Q: What does r2SCAN+rVV10 give for the band of the O-H stretch of hydrogen-bonded OH bonded to Si (the lower in wavenumber of 2 such; one mode per cell) at the reacting site after the step O-HfCl3* + glycol → O-HfCl2(OCH2CH2OH)* + HCl (earlier: HfCl4 binds at O-H and loses Cl as HCl) on OH-terminated α-cristobalite SiO₂(101) with 4.9 single Si-OH groups per nm² (1.6 nm² supercell) (remark: such values missed their lab check in r2SCAN+rVV10; the product may have lower forms; rough for a hydrogen-bonded group)?
A: The anharmonic wavenumber (Morse estimate) is 2980 cm-1.